First-principles data

According to r2SCAN+rVV10, [Al(NMe2)3]2 adsorbed on α-cristobalite SiO2(101) with 4.9 single silanols per nm² (associative (non-dissociative) adsorption at 0.61 nm⁻²) has a net Bader charge on the adsorbate of 0.19 e and a vacuum level shift on adsorption of -0.72 eV.

At the RPBE at r2SCAN's lattice level, the complex formed by a C dopant on an Al site and a missing Al atom in α-Al2O3 (C3 geometry, q = -3) shows a mean distance from C to 3 O neighbours (for the defect's C) of 1.391 Å.

At the r2SCAN+rVV10//rev-vdW-DF2 level, H adatom on Mo(110) already carrying 11.4 O atoms/nm² (supercell area of 1.75 nm²) (remark: the same calculation in rev-vdW-DF2 missed its lab check on clean surfaces; the layer has a lower arrangement that the search missed; the clean surface's cell may differ in width) shows a change in adsorption energy from the clean surface (positive if weaker) of 0.28 eV.

According to PBEsol, rutile-phase TiO2 doped substitutionally with 1 Al in place of Ti and interstitially with 1 H per 8 formula units (lowest-energy arrangement considered, -2% biaxial epitaxial strain, (001) film, SG P1) (remark: not checked against measurements) has a strain energy relative to the stress-free cell of 25.8 meV per formula unit and a mean in-plane stress (positive if tensile) of -6.9 GPa.

According to r2SCAN+rVV10//rev-vdW-DF2, the reaction Ir(acac)(CO)2* + H* → Ir(CO)2* + Hacac* on Ir(111) (Hacac: acetylacetone (enol), acac: acetylacetonate) (remark: this method puts whole depositions too far uphill) has a reaction energy (each species adsorbed separately) of 0.47 eV.

According to HSE06 on r2SCAN+rVV10 geometries, Y,Ti-codoped polar orthorhombic (Pca2_1) ZrO2 with Y on 6.25% and Ti on 3.12% of the cation sites and compensating vacancies on 1.56% of the O sites (cell relaxed to zero stress, single Zr29Y2TiO63 SQS, all units switched together through Pbcm, oxygen penetrating the cation planes) has a calculated band gap (at the transition state) of 4.64 eV.

According to HSE06, Cd on Si's site in beta-Si3N4 (P63/m) (in its lowest form at each charge) (remark: the supercell may bias an open shell's anisotropy; not checked against measurements) has a transition level above the valence band top at a hydrostatic volume change of -1.5% (-1/-2) of 1.462 eV, a transition level above the valence band top at a hydrostatic volume change of +1.5% (-1/-2) of 1.442 eV, a transition level above the valence band top at -2% biaxial strain in the (001) plane (-1/-2) of 1.404 eV, a transition level above the valence band top at +2% biaxial strain in the (001) plane (-1/-2) of 1.511 eV, a transition level above the valence band top at -1% strain under uniaxial stress along [100] in the most favourable orientation (-1/-2) of 1.463 eV and a transition level above the valence band top at +1% strain under uniaxial stress along [100] in the most favourable orientation (-1/-2) of 1.463 eV.

According to r2SCAN, an In atom (bonded to 5 O; 2.43 Å from the defect) at an O vacancy holding one H (charge -1; as H on metal; the missing O was bonded to 3 In; nearest metals In at 1.9 Å, In at 2.0 Å, In at 2.4 Å, In at 2.7 Å and Zn at 4.0 Å) in indium zinc oxide (amorphous, 5 In per 1 Zn) (remark: not checked against measurements; a learned potential made the glass; the structure isn't a minimum in HSE06; it may ionize in a larger cell; metals trap two of the electrons, and in HSE06 such forms are almost never as stable as charge +1; without the cell's charged background, about 0.2 eV higher per unit of positive charge; with the core hole its sign may differ) has an initial-state In 1s binding-energy shift (relative to its element's mean in the defect-free film) of 0.35 eV and an initial-state In 1s binding-energy shift (relative to the same atom without the defect) of 0.08 eV.

At the r2SCAN level, an O atom (bonded to 3 In and 1 Ga; 2.99 Å from the defect) at interstitial H (charge -1; as a hydroxyl; nearest metals Ga at 2.4 Å, In at 2.5 Å, In at 2.8 Å, In at 3.2 Å and Zn at 3.3 Å) in melt-quenched amorphous InGaZnO4 (quench rate 3 K/ps) (remark: such values missed their lab check; a learned potential made the glass; it may ionize in a larger cell; metals trap two of the electrons, and in HSE06 such forms are almost never as stable as charge +1; includes a lasting rearrangement of the glass; the sign means little, as η is near 1) shows a quadrupole coupling C_Q of ¹⁷O of 1.14 MHz and a field-gradient asymmetry η of 0.92.

At the harmonic transition-state theory on optB88-vdW//rev-vdW-DF2 level, the reaction CH2CCHCCH* → CH2CCHC* + CH* on Al-terminated θ-CuAl2(001) (remark: the same calculation in rev-vdW-DF2 missed its lab check on barriers) shows a log10 of the forward rate constant in s⁻¹ (200 °C) of 1.5, a log10 of the forward rate constant in s⁻¹ (300 °C) of 3.5, a log10 of the forward rate constant in s⁻¹ (400 °C) of 5.0 and a log10 of the reaction probability per collision from the gas (300 °C) of 0.0.

According to rev-vdW-DF2//r2SCAN+rVV10, benzoic acid adsorbed on clean Ru(0001) surface (surface cell area 1.01 nm²) (remark: this method missed its lab check on desorption) has a molecular adsorption energy (negative if bound) of -2.87 eV.

At the HSE06//r2SCAN+rVV10 level, the reaction O(surface) + 1/2 S2(g) → S(surface) + 1/2 O2(g) on rearranged form of bare monoclinic HfO2(001), after replacing 11.4 O per nm² by S (1.05 nm² supercell) (remark: not checked against measurements; a rebuilt layer, which a real surface needn't reach) shows a mean reaction energy (from zero up to this coverage) of 2.03 eV.

According to r2SCAN, cation–anion codoped Pca2₁ ZrO2 (Al on 6.25% of cation sites, F on 3.12% of anion sites) (cell relaxed to zero stress, single Zr30Al2O62F2 SQS, all units switched together through Pbcm, oxygen penetrating the cation planes) (remark: not checked against measurements) has a switching barrier of 136.1 meV per formula unit, an energy of the reversed state relative to the start, with the dopants left in place of 6.4 meV per formula unit and a spontaneous polarization (half the charge switched along c) of 73.4 μC/cm².

At the transition-state theory on CCSD(T)//PBE0-D3(BJ) level, the gas-phase reaction Ge2H6 + NH3 → GeH3(NH2) + GeH4 (remark: not checked against measurements; the barrier from the reactants' complex may be much higher) shows a log10 of the rate per molecule in s⁻¹ under 100 Pa of the co-reactant (200 °C) of -17.3, a log10 of the rate per molecule in s⁻¹ under 100 Pa of the co-reactant (300 °C) of -13.6 and a log10 of the rate per molecule in s⁻¹ under 100 Pa of the co-reactant (400 °C) of -11.0.

At the PBE0-D3(BJ) level, gaseous Zr(NMe2)4(NCMe) (NCMe: acetonitrile) shows a shortest Zr-N distance (centre to ligand) of 2.058 Å, a longest Zr-N distance (centre to ligand) of 2.524 Å, an intrinsic atomic orbital charge on the central Zr of 1.38 e and a Bader charge on the central Zr of 2.43 e.

At the PBEsol on HSE06 geometries level, the complex formed by a missing O atom and a missing O atom in ordered Hf0.5Zr0.5O2 (Pc) (polar orthorhombic phase, Hf and Zr in alternate (001) planes, charge -1, spin 1/2, on the O site with 2 Hf and 2 Zr at a mean 2.19 Å and the O site with 2 Hf and 2 Zr at a mean 2.19 Å, about C1 symmetry, nucleus: Hf with 6 O at 2.04 to 2.23 Å, 3.86 Å from the atom with the most spin) (remark: this charge is never the stable one) shows a net spin on the atom (in its Voronoi cell) of 0.077 electrons.

At the ωB97M-V/SMD//B3LYP-D4 level, the aqueous cleavage of the Si-Si bond of SiH2(OH)-SiH(SiH3)2 (a cluster model of silicon) by HF2⁻ (3 further explicit waters, etchant at 1 mol/L, associative path) (remark: this method missed its lab check; the change with temperature is unreliable) shows a Gibbs energy barrier at 80 °C (largest rise from the reactants or any minimum reached first) of 60.4 kJ/mol and a log10 of the Eyring rate per bond in s⁻¹ (80 °C, 1 mol/L of etchant) of 3.9.

According to r2SCAN + T-matrix and Boltzmann transport, a Nb dopant on a Si site in zincblende Ge0.5Si0.5 (ordered configuration, -1 charge state, 2 unpaired spins, carrier scattering excluded, defect density 1e20 cm⁻³) (remark: this method missed its lab check on dopants that give free carriers; leaves out scattering by the defect's spin or reorientation; the real, disordered material conducts heat much less well) has a lattice thermal conductivity at 300 K (with only the defect's mass change) of 72.0 W/(m K) and a lattice thermal conductivity at 300 K (with only the defect's force-constant change) of 50.1 W/(m K).

According to PBEsol on r2SCAN geometries, Cu-site Sn in amorphous Cu50Ta50 (sample mean, one value per site) (remark: the same calculation in r2SCAN missed its lab check; a learned potential made the glass; only 1 site gave a value; sites were chosen for an easy hop of the host's atom) has an activation energy of the vacancy hop relative to Cu's own (barrier difference less binding) of -0.16 eV.

According to r2SCAN+rVV10//rev-vdW-DF2, SiF4 adspecies on the Si termination of Mo3Si(110) (remark: the same calculation in rev-vdW-DF2 missed its lab check) has an adsorption energy (negative if bound) of -0.28 eV and a formation energy (against HF(g), SiH4(g) and H2(g)) of -5.81 eV.

At the r2SCAN-D4//ωB97X-D3(BJ) level, the gas-phase dissociative ionization e⁻ + WF5(SMe) → WF4(SMe) + F⁺ + 2 e⁻ (remark: not checked against measurements) shows a thermochemical threshold energy at 0 K of 22.01 eV.

At the r2SCAN level, Sc on Ga's site next to interstitial H in wurtzite GaN (P63mc) (charge +1, Cs symmetry, local vibrational mode: the highest of 5, mainly a stretch of N-H) shows a harmonic wavenumber of 3340 cm-1, a harmonic wavenumber (D in place of the defect's H) of 2439 cm-1 and a harmonic wavenumber (¹⁵N in place of ¹⁴N at an N 1.02 Å from the defect's H) of 3332 cm-1.

At the scalar-relativistic r2SCAN level, an isolated system of one neutral phosphorus atom and one neutral cesium atom (minimum-energy electronic state among those found) shows a highest occupied orbital energy (0.6 Å apart) of -3.12 eV, a highest occupied orbital energy (0.7 Å apart) of -4.10 eV, a highest occupied orbital energy (0.8 Å apart) of -4.17 eV, a highest occupied orbital energy (0.9 Å apart) of -4.15 eV, a highest occupied orbital energy (1 Å apart) of -3.13 eV and a highest occupied orbital energy (1.1 Å apart) of -4.17 eV.

According to r2SCAN molecular dynamics, one impact of a neutral 25 eV He atom on clean W(100) surface (incident along the normal, on a line that passes 1.36 Å from W at the top and 1.23 Å from W 1.5 Å below the top, slab at 0 K) (remark: not checked against measurements; the slab is thin for this impact; one trajectory, not a mean) has a kinetic energy of the transmitted He of 21.70 eV, a share of its energy that the transmitted He keeps of 86.8 %, an exit angle of the transmitted He (from the normal) of 26 degrees and a scattering angle of the transmitted He (from its incident direction) of 26 degrees.

At the HSE06 level, a Ge dopant on a Hf site in HfSiO4 (I41/amd) (most stable configuration of each charge state) (remark: not checked against measurements) shows a transition level above valence band (+1/0) of 0.52 eV, a pressure coefficient of the transition level's height above the valence band (+1/0) of -8 meV/GPa and a pressure coefficient of the transition level's depth below the conduction band (+1/0) of 32 meV/GPa.

According to r2SCAN+rVV10 on rescaled rev-vdW-DF2 geometries, substitutional Br on one Si site 4.6 Å below the Si-terminated NiSi2(111) surface (remark: the same calculation in rev-vdW-DF2 missed its lab check on pure metals) has a substitution energy (Br taken from gaseous HBr minus ½ H2, Si returned to solid Si) of 3.93 eV.

According to optB88-vdW//rev-vdW-DF2, the reaction TiCl3* → TiCl2* + Cl* on Si-terminated C54-TiSi2(111) (remark: this method puts whole depositions too far uphill) has a reaction energy (each species adsorbed separately) of 0.16 eV.

According to r2SCAN+rVV10, a Si dopant on a Sn site in α-SnO (P4/nmm) has a distance from the Si atom to its nearest neighbour, O (charge +1) of 1.78 Å and a displacement of the Si atom from the lattice site (charge +1) of 0.63 Å.

According to LDA, tin-alloyed rutile TiO2 containing 1 Sn in place of Ti per 16 formula units (stress-free, space group Fmmm, the ideal rutile cell's axes a ≤ b, single domain at 0 K and fixed strain) (remark: the same calculation in r2SCAN+rVV10 missed its lab check; functionals disagree over twofold along one direction; functionals disagree on whether it's polar; undoped rutile TiO2 comes out much too soft) has a mean static permittivity of 289, a static permittivity along a of 252, a static permittivity along b of 252 and a static permittivity along c of 362.

According to rev-vdW-DF2, MoH* → Mo* + H* on Si-terminated Mo5Si3(110) (remark: this method puts whole depositions too far uphill) has a reaction energy (each species adsorbed separately) of 0.06 eV.

According to a collision-limit estimate on CCSD(T)//PBE0-D3(BJ), the gas-phase reaction IrCl(PF3)2 → Ir(PF3)2 + Cl (remark: not checked against measurements) has a log10 of an upper bound on the high-pressure rate constant in s⁻¹ (200 °C) of -29.6, a log10 of an upper bound on the high-pressure rate constant in s⁻¹ (300 °C) of -21.3 and a log10 of an upper bound on the high-pressure rate constant in s⁻¹ (400 °C) of -15.4.

At the scalar-relativistic r2SCAN level, an isolated system of one neutral copper atom and one neutral ruthenium atom (lowest unrestricted SCF solution located) (remark: spin-contaminated, so the true ground state's may differ) shows a net number of unpaired spins (1.5 Å apart) of 1.